With r2SCAN+rVV10, we obtain for Zn4As2Se (P-4m2) a volumetric mass density of 5.65 g/cc, a decomposition energy ΔE$_{d}$ (compound minus competing phases) of 12 meV/atom and a cohesive energy per atom of 2.59 eV atom⁻¹. Calculations on orthorhombic NiScAlS$_{4}$ (Cmc2$_{1}$, #36) with r2SCAN+rVV10 yield a volumetric mass density of 3.26 g/cc, a decomposition energy ΔE$_{d}$ (compound minus competing phases) of 26 meV/atom and a cohesive energy per atom of 4.96 eV atom⁻¹. Calculations on orthorhombic MgGeO$_{3}$ (C222$_{1}$, #20) with DFT (r2SCAN) yield a volumetric mass density of 3.46 g/cc, a decomposition energy ΔE$_{d}$ (compound minus competing phases) of 135 meV/atom and a cohesive energy per atom of 5.04 eV atom⁻¹. In experiments on MgGeO3 (ilmenite, R-3), the density is 4.97 g/cm³. Calculations on YCrNbO7 (P21/c) with r2SCAN+rVV10 yield a volumetric mass density of 4.03 g/cc, a decomposition energy ΔE$_{d}$ (compound minus competing phases) of 43 meV/atom and a cohesive energy per atom of 6.25 eV atom⁻¹. Calculations on Hf2Ni5N (Cmcm) with DFT (r2SCAN) yield a volumetric mass density of 11.42 g/cc, a decomposition energy ΔE$_{d}$ (compound minus competing phases) of 66 meV/atom, a cohesive energy per atom of 5.77 eV atom⁻¹ and a D(E$_{F}$) of 0.64 per eV per atom. With r2SCAN+rVV10, we obtain for orthorhombic Al$_{4}$As$_{2}$Se$_{3}$ (Cmc2$_{1}$, #36) a volumetric mass density of 3.79 g/cc, a decomposition energy ΔE$_{d}$ (compound minus competing phases) of 11 meV/atom and a cohesive energy per atom of 4.06 eV atom⁻¹. Calculations on orthorhombic Nb$_{2}$VS$_{4}$ (Pbcn, #60) with r2SCAN+rVV10 yield a volumetric mass density of 5.09 g/cc, a decomposition energy ΔE$_{d}$ (compound minus competing phases) of -5 meV/atom and a cohesive energy per atom of 5.79 eV atom⁻¹. With r2SCAN+rVV10, we obtain for monoclinic Au$_{2}$Sn$_{2}$O$_{3}$ (P2$_{1}$/c, #14) a volumetric mass density of 10.75 g/cc, a decomposition energy ΔE$_{d}$ (compound minus competing phases) of 80 meV/atom, a cohesive energy per atom of 4.50 eV atom⁻¹ and a D(E$_{F}$) of 0.17 per eV per atom. With DFT (r2SCAN), we obtain for orthorhombic HfGe$_{5}$ (Cmcm, #63) (spin-unpolarized) a volumetric mass density of 7.32 g/cc and a D(E$_{F}$) of 0.179 per eV per atom. With r2SCAN+rVV10, we obtain for trigonal Bi$_{2}$B$_{9}$S$_{9}$ (P-3m1, #164) a volumetric mass density of 3.88 g/cc, a decomposition energy ΔE$_{d}$ (compound minus competing phases) of 30 meV/atom and a cohesive energy per atom of 4.89 eV atom⁻¹. With DFT (r2SCAN), we obtain for monoclinic Mn$_{3}$Co$_{2}$Ge$_{5}$ (P2/m, #10) a volumetric mass density of 7.09 g/cc, a decomposition energy ΔE$_{d}$ (compound minus competing phases) of 100 meV/atom, a cohesive energy per atom of 3.93 eV atom⁻¹ and a D(E$_{F}$) of 0.50 per eV per atom. With DFT (r2SCAN), we obtain for trigonal CaTiO (P-3m1, #164) a volumetric mass density of 3.68 g/cc, a cohesive energy per atom of 4.98 eV atom⁻¹ and a D(E$_{F}$) of 0.464 per eV per atom. Calculations on monoclinic In$_{3}$P$_{2}$ (Cm, #8) (spin-unpolarized) with r2SCAN+rVV10 yield a volumetric mass density of 5.24 g/cc, a cohesive energy per atom of 3.28 eV atom⁻¹ and a D(E$_{F}$) of 0.093 per eV per atom. With r2SCAN+rVV10, we obtain for tetragonal BaCrAs (P4/nmm, #129) a volumetric mass density of 5.74 g/cc, a decomposition energy ΔE$_{d}$ (compound minus competing phases) of 116 meV/atom, a cohesive energy per atom of 3.79 eV atom⁻¹ and a D(E$_{F}$) of 0.08 per eV per atom. Calculations on NbVS4 (Pmma) with r2SCAN+rVV10 yield a volumetric mass density of 4.04 g/cc, a decomposition energy ΔE$_{d}$ (compound minus competing phases) of 38 meV/atom and a cohesive energy per atom of 5.13 eV atom⁻¹. Calculations on monoclinic PdAs$_{4}$ (P2$_{1}$/c, #14) with DFT (r2SCAN) yield a volumetric mass density of 6.63 g/cc, a decomposition energy ΔE$_{d}$ (compound minus competing phases) of 43 meV/atom, a cohesive energy per atom of 3.28 eV atom⁻¹ and a D(E$_{F}$) of 0.35 per eV per atom.